Calculated properties

According to GGA-PBE, a neutral As vacancy in Al2AsP in P-4m2 (32-atom cell, from the pure elements) has a defect formation energy of 3.8 eV. According to PET-OMat-S (machine-learned potential), anti-PbCl2-type rubidium sulfide(010) surface (7.6 Å thick) has a surface energy of 0.2 J/m². According to revPBE+D3(BJ), cubic sodium selenoantimonate(001) surface (11.1 Å thick) has a calculated band gap of 1.3 eV. According to GGA-PBE, CdZnSSe in R3m has a lattice constant a of 4.092 Å and a lattice constant c of 20.46 Å.